DFT results

Task: estimate the r²SCAN result for Ta2Nb3VAsP5 (Cm).
Answer: formation enthalpy -0.97 eV per atom

Q: What does HISS give for LaSH (P-6m2, #187)?
A: The calculated smallest direct gap is 3.881 eV.

Q: What does TPSS give for paramontroseite VO2 (Pnma, #62) (+1.8% shear strain between [001] and [100])?
A: The D(E) averaged from about 0.4 eV below to about 0.4 eV above EF is 0.463 states/eV per atom, the near-EF spin polarization is 97.27 % and the maximum local spin moment is 1.041 μ_B.

Q: What does HSE12s give for Co2VSi2 (I4/mmm, #139)?
A: The atomic volume is 11.8 Å³ per atom.

Q: What does MACE-MPA-0+D3(BJ) (machine-learned potential) give for ordered Sn0.5Ge0.5As (Cm, #8)?
A: The formation enthalpy is -0.01 eV per atom.

Q: What does mBEEF give for WSTe (F-43m)?
A: The D(E) averaged from about 0.4 eV below to about 0.4 eV above EF is 0.638 states/eV per atom.

Task: estimate the PBEsol result for Nb2Al (P6_3/mmc, #194).
Answer: atomic volume 16.8 Å³ per atom

Q: What does PBEsol give for YAuCuSi2 (I-4m2, #119)?
A: The incompressibility is 130 GPa.

Task: estimate the vdW-DF3-opt2 result for Ti5S2Se6Te2 (P3m1, #156) (+1% biaxial strain in the (0001) plane).
Answer: atomic volume 22.3 Å³ per atom

Task: estimate the HISS result for Zr5Nb (C2/m, #12).
Answer: D(E) averaged from about 0.2 eV below to about 0.2 eV above EF 1.118 states/eV per atom

Task: estimate the revTPSS result for Au3NbSe2STe (Cm, #8).
Answer: mh* (harmonic average over directions) 0.418 m0

Q: What does r²SCAN give for Cu4SnGeS6 (Cm, #8) (+1% biaxial strain in the (100) plane)?
A: The atomic volume is 19.4 Å³ per atom.

Q: What does HSE06 give for AgInS2O8 (C2/m)?
A: The calculated smallest direct gap is 4.766 eV.

Task: estimate the r²SCAN result for PdB3 (P-6m2, #187).
Answer: atomic volume 8.7 Å³ per atom

Q: What does r²SCAN give for Pb4Cd2SeTe5 (P3m1, #156)?
A: The calculated smallest direct gap is 1.069 eV.

Task: estimate the HSE06 result for Nb2Ru (P-3m1, #164).
Answer: lowest optical-branch frequency at the BZ center (negative for an imaginary mode) 184.6 cm^-1

Task: estimate the MACE-MPA-0 (machine-learned potential) result for In5NP2As2 (R3m).
Answer: formation enthalpy -0.07 eV per atom

Q: What does r²SCAN give for Zn5HgO6 (C2/m, #12)?
A: The ρ_calc is 8.190 g cm⁻³, the average distance from each atom to its closest neighbor is 2.076 Å, the lattice parameter a is 5.401 Å, the unit-cell parameter b is 9.292 Å, the c-axis lattice parameter is 5.372 Å and the conventional unit-cell parameter β is 110.3 degrees.

Task: estimate the GAM result for Fe2P2O7 (C2/m).
Answer: maximum local spin moment 3.669 μ_B

Q: What does r²SCAN give for Zn3N2 (C2/m, #12)?
A: The atomic volume is 11.0 Å³ per atom.

Task: estimate the r²SCAN result for Ba4MgIn (P4/mmm).
Answer: lowest optical-branch frequency at the BZ center (negative for an imaginary mode) 22.80 cm^-1

Q: What does r²SCAN give for Sc2S2Te (Immm, #71)?
A: The lattice parameter a is 3.914 Å, the unit-cell parameter b is 5.092 Å, the c-axis lattice parameter is 12.63 Å, the ρ_calc is 3.715 g cm⁻³ and the average distance from each atom to its closest neighbor is 2.637 Å.

Q: What does r²SCAN give for ZnAgCu (P3m1, #156)?
A: The ρ_calc is 9.142 g cm⁻³, the average distance from each atom to its closest neighbor is 2.602 Å, the lattice parameter a is 2.771 Å, the c-axis lattice parameter is 6.470 Å and the average Zn-site bond length (12 nearest neighbors) is 2.719 Å.

Task: estimate the LDA result for HfSnPt2Se8 (P2/m, #10) (-1.2% uniaxial strain along [100]).
Answer: atomic volume 21.9 Å³ per atom

Q: What does MS0 give for Ta4Rh (I4/m)?
A: The formation enthalpy is -0.25 eV per atom.

Task: estimate the HSE06 result for La2Pt2Hg (Immm) (on the lattice of La2Pt2Zn).
Answer: D(E) averaged from about 0.2 eV below to about 0.2 eV above EF 0.459 states/eV per atom

Task: estimate the WC result for La3Sb2Se (P-3m1, #164).
Answer: atomic volume 31.8 Å³ per atom

Task: estimate the SevenNet-l3i5 (machine-learned potential) result for SrCaPtAl (R3m, #160) (remark: without LO-TO splitting).
Answer: maximum zone-center phonon frequency (no LO-TO splitting) 295 cm^-1

Task: estimate the PBEsol result for TiFe (Cmmm, #65).
Answer: lowest optical-branch frequency at the BZ center (negative for an imaginary mode) 143.7 cm^-1

Task: estimate the PBEsol result for Bi3SbSi2O10 (P1, #1) (remark: doubtful: the cell and its end members may not have kept one structure).
Answer: Bi2SiO5–Sb2SiO5 mixing energy (Cmc21 endmembers as reference) 1.551 meV/atom

Task: estimate the HSEsol result for PtPd2Li (P4/mmm) (remark: without LO-TO splitting).
Answer: maximum zone-center phonon frequency (no LO-TO splitting) 368 cm^-1

Q: What does HISS give for ordered ZnGa0.5Al0.5 (C2/m, #12) (at 16 GPa)?
A: The D(E) averaged from about 0.2 eV below to about 0.2 eV above EF is 0.240 states/eV per atom and the avg. Fermi velocity vF is 15.88 10⁵ m/s.